Simulation summary

gaseous HfCl(OEt), name: chloro(ethoxo)hafnium / ωB97M-V//ωB97X-D3(BJ) (remark: the spin-orbit correction may lower a closed shell slightly too much) / Hf 6s share of the orbital emptied by vertical ionization 65 % / Hf 5d share of the orbital emptied by vertical ionization 30 % / share of the orbital emptied by vertical ionization that lies outside the free atoms' occupied shells 4 % / root-mean-square radius of the orbital emptied by vertical ionization 1.8 Å